First-principles data

formula & symmetry & system & functional & result \\
\hline
rhombohedral LiBiS2 & #166 & +1.5% (0001) biaxial strain & SevenNet-0 (machine-learned potential) & energy difference ΔE with respect to the unstrained lattice 2.598 meV atom⁻¹; mean in-plane stress (negative in compression) 1.267 GPa \\
monoclinic Cs2PbBr4 & #12 & -2% (010) biaxial strain & r²SCAN+rVV10 & energy difference ΔE with respect to the unstrained lattice 2.896 meV atom⁻¹; mean in-plane stress (negative in compression) -0.601 GPa \\
beta-strontium cyanamide & - & shear strain of +5.4% between the [11-20] and [0001] directions & BEEF-vdW & energy difference ΔE with respect to the unstrained lattice 0.963 meV atom⁻¹; shear stress component 0.349 GPa \\
monoclinic Sr2SnI6 & #12 & +3% (001) biaxial strain & rVV10 & energy difference ΔE with respect to the unstrained lattice 5.962 meV atom⁻¹; mean in-plane stress (negative in compression) 0.679 GPa \\
tetragonal InAlP2 & #122 & +1.5% (001) biaxial strain & rVV10 & energy difference ΔE with respect to the unstrained lattice 3.289 meV atom⁻¹; mean in-plane stress (negative in compression) 1.464 GPa \\
tetragonal magnesium boron nitride & #123 & (001) in-plane biaxial strain of +2%, no out-of-plane cell relaxation & PET-OMat-S (machine-learned potential) & energy difference ΔE with respect to the unstrained lattice 7.049 meV atom⁻¹; mean in-plane stress (negative in compression) 4.916 GPa \\
Li2O & Fm-3m & +4.5% uniaxial strain along [111] & PET-OMat-S (machine-learned potential) & energy difference ΔE with respect to the unstrained lattice 6.601 meV atom⁻¹; tension-positive uniaxial stress 5.306 GPa \\
cubic Ge5SiN8 & #216 & -0.75% (111) biaxial strain & r2SCAN meta-GGA & energy difference ΔE with respect to the unstrained lattice 2.296 meV atom⁻¹; mean in-plane stress (negative in compression) -5.177 GPa \\
hexagonal Mg2CaBN3 & #194 & -0.5% (0001) biaxial strain & LAK & energy difference ΔE with respect to the unstrained lattice 0.457 meV atom⁻¹; mean in-plane stress (negative in compression) -0.944 GPa \\
ZrTeS4 & P2/m & +1.8% shear strain between [100] and [010] & r²SCAN+D3(BJ) & energy difference ΔE with respect to the unstrained lattice 0.226 meV atom⁻¹; shear stress component 0.169 GPa \\
rhombohedral SrAg6F8 & #148 & ε = +3% along [1-100], all other strain components zero & r2SCAN meta-GGA & energy difference ΔE with respect to the unstrained lattice 3.065 meV atom⁻¹; tension-positive uniaxial stress 2.064 GPa \\
rutile stannic oxide & #136 & -0.75% (100) biaxial strain & r2SCAN meta-GGA & energy difference ΔE with respect to the unstrained lattice 1.226 meV atom⁻¹; mean in-plane stress (negative in compression) -2.171 GPa \\
hexagonal ZnMoN2 & #194 & (0001) in-plane biaxial strain of +1%, no out-of-plane cell relaxation & DFT-LDA & energy difference ΔE with respect to the unstrained lattice 4.459 meV atom⁻¹; mean in-plane stress (negative in compression) 7.301 GPa \\
cubic zinc peroxide & - & +3% (001) biaxial strain & PET-OMat-S (machine-learned potential) & energy difference ΔE with respect to the unstrained lattice 9.980 meV atom⁻¹; mean in-plane stress (negative in compression) 4.914 GPa \\
triclinic Na2BeGeSe3S & #1 & (001) in-plane biaxial strain of +1.5%, no out-of-plane cell relaxation & r2SCAN meta-GGA & energy difference ΔE with respect to the unstrained lattice 3.260 meV atom⁻¹; mean in-plane stress (negative in compression) 1.349 GPa \\
cubic ZrAuAl & #216 & +1% (001) biaxial strain & DFT (PBEsol) & energy difference ΔE with respect to the unstrained lattice 2.367 meV atom⁻¹; mean in-plane stress (negative in compression) 1.871 GPa \\
Ca6ZrSe8 & Fm-3m & -2.4% biaxial strain in the (111) plane & DFT (PBEsol) & energy difference ΔE with respect to the unstrained lattice 8.385 meV atom⁻¹; mean in-plane stress (negative in compression) -2.193 GPa \\
hexagonal Sc2TeSe & #187 & +1.5% [0001] uniaxial strain & PET-OMAD-S (machine-learned potential) & energy difference ΔE with respect to the unstrained lattice 1.061 meV atom⁻¹; tension-positive uniaxial stress 1.006 GPa \\
Ag3AsO4 & P-43n & +2% biaxial strain in the (001) plane & r2SCAN meta-GGA & energy difference ΔE with respect to the unstrained lattice 3.066 meV atom⁻¹; mean in-plane stress (negative in compression) 1.642 GPa \\
tetragonal Cs2ZnF5 & #123 & +2% (001) biaxial strain & r2SCAN meta-GGA & energy difference ΔE with respect to the unstrained lattice 1.675 meV atom⁻¹; mean in-plane stress (negative in compression) 0.590 GPa \\
orthorhombic CaMgSeS & #38 & ε = -3.6% along [010], all other strain components zero & rSCAN & energy difference ΔE with respect to the unstrained lattice 8.916 meV atom⁻¹; tension-positive uniaxial stress -3.362 GPa \\
monoclinic PbSnSSe & #10 & -1% [100] uniaxial strain & GAM & energy difference ΔE with respect to the unstrained lattice 0.574 meV atom⁻¹; tension-positive uniaxial stress -0.583 GPa \\
cubic MgLu3O & #221 & (111) in-plane biaxial strain of +3%, no out-of-plane cell relaxation & PET-OMAD-S (machine-learned potential) & energy difference ΔE with respect to the unstrained lattice 19.48 meV atom⁻¹; mean in-plane stress (negative in compression) 4.786 GPa \\
orthorhombic Ta2PtPd & #65 & +0.5% (001) biaxial strain & PET-OMat-S (machine-learned potential) & energy difference ΔE with respect to the unstrained lattice 1.300 meV atom⁻¹; mean in-plane stress (negative in compression) 2.487 GPa \\